According to r2SCAN+rVV10, one He atom in Nb2O5 glass (at one cell's bottleneck, in a ring of 6 Nb and 6 O atoms, centred 1.99 Å from the nearest atom of the undisturbed glass, closest contact He to O 2.20 Å, at the transition state) (remark: a learned potential made the glass) has a He Bader charge of -0.03 e, a max. glass-atom displacement of 0.23 Å and an E_strain (glass) of 0.12 eV.
According to r2SCAN+rVV10, one He atom in amorphous Ta2O5 (at one cell's lowest site, centred 3.16 Å from the nearest atom of the undisturbed glass, closest contact He to O 3.16 Å, at rest) (remark: a learned potential made the glass) has a He Bader charge of -0.01 e, a max. glass-atom displacement of 0.01 Å and an E_strain (glass) of 0.00 eV.
According to r2SCAN+rVV10, one He atom in GeS2 glass (at one cell's bottleneck, centred 2.71 Å from the nearest atom of the undisturbed glass, closest contact He to S 2.75 Å, at the transition state) (remark: a learned potential made the glass) has a He Bader charge of -0.02 e, a max. glass-atom displacement of 0.33 Å and an E_strain (glass) of 0.03 eV.
At the DFT-r2SCAN level, He interstitial at the (111) coherent twin boundary in SiC (silicon carbide) (space group F-43m) (a rotation twin, charge 0) shows a Bader charge of He at the lowest-energy site in the fault of -0.10 e, a dNN(He), lowest-energy fault site of 2.012 Å, a Bader charge of He far from the fault of -0.12 e, a nearest-neighbor distance of He far from the fault of 1.945 Å and a relaxation volume at a bulk-like site far from the fault plane of 3.9 Å³.
According to r2SCAN+rVV10, one He atom in sp²-bonded amorphous BN (at one cell's bottleneck, in a ring of 7 B and 7 N atoms, centred 2.01 Å from the nearest atom of the undisturbed glass, closest contact He to N 2.16 Å, at the transition state) (remark: the glass is a bond-switching model) has a He Bader charge of -0.05 e, a max. glass-atom displacement of 0.19 Å and an E_strain (glass) of 0.20 eV.
At the r2SCAN+rVV10 level, one He atom in hydrogenated amorphous silicon carbonitride (SiCN:H) with 39% H (modelled as Si36N22C28H54) (at one cell's lowest site, centred 2.82 Å from the nearest atom of the undisturbed glass, closest contact He to H 2.82 Å, at rest) (remark: the glass is a bond-switching model) shows a He Bader charge of -0.01 e, a max. glass-atom displacement of 0.02 Å and an E_strain (glass) of 0.00 eV.
According to r2SCAN+rVV10, one He atom in amorphous SiO2 (low density) (at one cell's bottleneck, centred 3.31 Å from the nearest atom of the undisturbed glass, closest contact He to O 3.30 Å, at the transition state) (remark: the glass is a bond-switching model; the top is approximate, as no saddle converged) has a He Bader charge of 0.00 e, a max. glass-atom displacement of 0.01 Å and an E_strain (glass) of 0.00 eV.
At the r2SCAN (VASP) level, He interstitial at the (111) coherent twin boundary in Ge (germanium) (space group Fd-3m) (charge 0) shows a Bader charge of He at the lowest-energy site in the fault of -0.1 e, a minimum He–Ge separation for the most stable site within the fault of 2.666 Å, a Bader charge of He far from the fault of -0.1 e, a minimum He–Ge distance far from the fault plane of 2.507 Å and a relaxation volume at a bulk-like site far from the fault plane of 4.2 Å³.
At the r2SCAN+rVV10 level, one He atom in porous organosilica glass (SiCOH) with Me/Si = 2/3 (simulation cell: Si27C18O45H54) (at one cell's bottleneck, centred 2.95 Å from the nearest atom of the undisturbed glass, closest contact He to H 2.98 Å, at the transition state) (remark: the glass is a bond-switching model; the top is approximate, as no saddle converged) shows a He Bader charge of 0.00 e, a max. glass-atom displacement of 0.06 Å and an E_strain (glass) of 0.00 eV.
According to r2SCAN+rVV10, one He atom in a-C:H network whose H atomic fraction is 36% (represented by C96H54) (at one cell's bottleneck, in a ring of 26 C atoms, centred 1.47 Å from the nearest atom of the undisturbed glass, closest contact He to H 1.81 Å, at the transition state) (remark: the glass is a bond-switching model) has a He Bader charge of -0.03 e, a max. glass-atom displacement of 0.39 Å and an E_strain (glass) of 0.09 eV.
According to r2SCAN+rVV10, one He atom in Zr2Al2O7 glass (at one cell's lowest site, centred 2.54 Å from the nearest atom of the undisturbed glass, closest contact He to O 2.57 Å, at rest) (remark: a learned potential made the glass) has a He Bader charge of -0.03 e, a max. glass-atom displacement of 0.04 Å and an E_strain (glass) of 0.01 eV.
At the DFT-r2SCAN level, He interstitial at the (112) coherent twin boundary in Ta (tantalum metal) (space group Im-3m) (after sliding sideways from the ideal structure) shows a Bader charge of He at the lowest-energy site in the fault of -0.22 e, a dNN(He), lowest-energy fault site of 1.972 Å, a Bader charge of He far from the fault of -0.22 e, a nearest-neighbor distance of He far from the fault of 1.992 Å and a relaxation volume at a bulk-like site far from the fault plane of 5.8 Å³.
At the r2SCAN+rVV10 level, one He atom in Al2O3 glass (at one cell's lowest site, centred 2.34 Å from the nearest atom of the undisturbed glass, closest contact He to Al 2.36 Å, at rest) (remark: a learned potential made the glass) shows a He Bader charge of -0.03 e, a max. glass-atom displacement of 0.04 Å and an E_strain (glass) of 0.01 eV.
According to r2SCAN+rVV10, one He atom in BPSG dielectric containing three boron and two phosphorus atoms per 14 silicon atoms (represented by Si28B6P4O75) (at one cell's bottleneck, in a ring of 5 Si, 1 B, 1 P and 7 O atoms, centred 2.16 Å from the nearest atom of the undisturbed glass, closest contact He to O 2.31 Å, at the transition state) (remark: the glass is a bond-switching model) has a He Bader charge of -0.02 e, a max. glass-atom displacement of 0.17 Å and an E_strain (glass) of 0.04 eV.
According to DFT-r2SCAN, the He interstitial in Rh (rhodium metal) (space group Fm-3m) (another low site, He next to 4 Rh, 1.65 Å from the nearest ideal Rh site) has a Bader charge on He of -0.10 e and a QTAIM atomic basin volume of He of 3.2 Å³.
At the r2SCAN+rVV10 level, one He atom in organosilicate glass (SiCOH) with CH3/Si = 1 (Si22C22O33H66 model) (at one cell's bottleneck, centred 1.49 Å from the nearest atom of the undisturbed glass, closest contact He to H 2.26 Å, at the transition state) (remark: the glass is a bond-switching model) shows a He Bader charge of -0.02 e, a max. glass-atom displacement of 1.67 Å and an E_strain (glass) of 0.12 eV.
At the DFT-r2SCAN level, He bound to the Al vacancy in RuAl (ruthenium aluminide) (space group Pm-3m) (He next to 7 Al and 7 Ru, one Ru atom moved from its own site to a site of Al) shows a Bader charge on He of -0.12 e and a QTAIM atomic basin volume of He of 5.5 Å³.
According to DFT-r2SCAN, He diffusing interstitially in Ir (iridium) (space group Fm-3m) (at the highest saddle for diffusion in three dimensions, He next to 2 Ir) has a Bader charge on He of -0.08 e and a QTAIM atomic basin volume of He of 2.8 Å³.
At the r2SCAN+rVV10 level, one He atom in Si42C10O64 model of amorphous silicon oxycarbide containing 9 at.% carbon and no hydrogen (at one cell's bottleneck, in a ring of 12 Si, 1 C and 11 O atoms, centred 2.86 Å from the nearest atom of the undisturbed glass, closest contact He to O 2.87 Å, at the transition state) (remark: the glass is a bond-switching model; the top is approximate, as no saddle converged) shows a He Bader charge of -0.01 e, a max. glass-atom displacement of 0.01 Å and an E_strain (glass) of 0.00 eV.
According to DFT-r2SCAN, He migration by the interstitial mechanism in Al3Sc (space group Pm-3m) (at the highest saddle for diffusion in three dimensions, He next to 1 Sc and 2 Al) has a Bader charge on He of -0.21 e and a QTAIM atomic basin volume of He of 4.6 Å³.
According to r2SCAN+rVV10, one He atom in fluorosilicate glass (SiOF) with 7% F (modelled as Si36F8O68) (at one cell's bottleneck, in a ring of 12 Si and 12 O atoms, centred 2.53 Å from the nearest atom of the undisturbed glass, closest contact He to O 2.60 Å, at the transition state) (remark: the glass is a bond-switching model) has a He Bader charge of -0.01 e, a max. glass-atom displacement of 0.15 Å and an E_strain (glass) of 0.01 eV.
At the r2SCAN+rVV10 level, one He atom in organosilicate glass (SiCOH) with CH2 as a quarter of its bridges (modelled as Si32C16O48H32) (at one cell's bottleneck, in a ring of 7 Si, 1 C and 6 O atoms, centred 2.03 Å from the nearest atom of the undisturbed glass, closest contact He to O 2.25 Å, at the transition state) (remark: the glass is a bond-switching model) shows a He Bader charge of -0.02 e, a max. glass-atom displacement of 0.25 Å and an E_strain (glass) of 0.10 eV.
According to r2SCAN+rVV10, one He atom in TiO2 glass (at one cell's bottleneck, in a ring of 5 Ti and 5 O atoms, centred 1.63 Å from the nearest atom of the undisturbed glass, closest contact He to O 2.17 Å, at the transition state) (remark: a learned potential made the glass; bonds of the glass change) has a He Bader charge of -0.03 e, a max. glass-atom displacement of 0.85 Å and an E_strain (glass) of 0.44 eV.
According to DFT-r2SCAN, He interstitial at the (112) coherent twin boundary in Mo (molybdenum) (space group Im-3m) has a Bader charge of He at the lowest-energy site in the fault of -0.17 e, a dNN(He), lowest-energy fault site of 1.864 Å, a Bader charge of He far from the fault of -0.19 e, a nearest-neighbor distance of He far from the fault of 1.926 Å and a relaxation volume at a bulk-like site far from the fault plane of 6.1 Å³.
At the r2SCAN+rVV10 level, one He atom in amorphous phosphosilicate with a 1:8 phosphorus-to-silicon atom ratio (represented by Si32P4O74) (at one cell's bottleneck, in a ring of 5 Si, 1 P and 6 O atoms, centred 2.12 Å from the nearest atom of the undisturbed glass, closest contact He to O 2.33 Å, at the transition state) (remark: the glass is a bond-switching model) shows a He Bader charge of -0.02 e, a max. glass-atom displacement of 0.27 Å and an E_strain (glass) of 0.06 eV.
According to r2SCAN+rVV10, one He atom in amorphous ZrSiO4 (at one cell's bottleneck, in a ring of 3 Zr, 4 Si and 7 O atoms, centred 1.59 Å from the nearest atom of the undisturbed glass, closest contact He to O 2.08 Å, at the transition state) (remark: a learned potential made the glass) has a He Bader charge of -0.03 e, a max. glass-atom displacement of 0.50 Å and an E_strain (glass) of 0.36 eV.
At the r2SCAN+rVV10 level, one He atom in AlN glass (at one cell's bottleneck, in a ring of 4 Al and 4 N atoms, centred 1.26 Å from the nearest atom of the undisturbed glass, closest contact He to Al 2.00 Å, at the transition state) (remark: a learned potential made the glass; bonds of the glass change) shows a He Bader charge of -0.09 e, a max. glass-atom displacement of 0.95 Å and an E_strain (glass) of 0.91 eV.
At the DFT-r2SCAN level, brittle cleavage on a (111) plane containing an interstitial helium layer in Si (silicon) (space group Fd-3m) (1.95 He per nm² or 1 per 4 primitive cells of the plane, neutral cell, cut between atomic planes 2.36 Å apart, with He on the relaxed surface after cleaving) (remark: the guest has left the surface) shows a Bader charge on He of 0.00 e.
According to r2SCAN+rVV10, one He atom in Al3O3N glass (at one cell's lowest site, centred 2.54 Å from the nearest atom of the undisturbed glass, closest contact He to O 2.57 Å, at rest) (remark: a learned potential made the glass) has a He Bader charge of -0.02 e, a max. glass-atom displacement of 0.05 Å and an E_strain (glass) of 0.01 eV.
According to DFT-r2SCAN, interstitial He at the prismatic stacking fault on (11-20) in ZnO (space group P63mc) (with a shift of 1/2[1-101], charge 0) has a Bader charge of He at the lowest-energy site in the fault of -0.04 e, a dNN(He), lowest-energy fault site of 2.345 Å, a Bader charge of He far from the fault of -0.05 e, a nearest-neighbor distance of He far from the fault of 2.145 Å and a relaxation volume at a bulk-like site far from the fault plane of 3.2 Å³.
According to r2SCAN+rVV10, one He atom in Si4O5N2 glass (at one cell's bottleneck, in a ring of 6 Si, 3 N and 3 O atoms, centred 2.04 Å from the nearest atom of the undisturbed glass, closest contact He to O 2.27 Å, at the transition state) (remark: a learned potential made the glass) has a He Bader charge of -0.02 e, a max. glass-atom displacement of 0.26 Å and an E_strain (glass) of 0.10 eV.
At the r2SCAN+rVV10 level, one He atom in amorphous Si2N2O (at one cell's lowest site, centred 3.08 Å from the nearest atom of the undisturbed glass, closest contact He to O 3.08 Å, at rest) (remark: a learned potential made the glass) shows a He Bader charge of -0.01 e, a max. glass-atom displacement of 0.00 Å and an E_strain (glass) of 0.00 eV.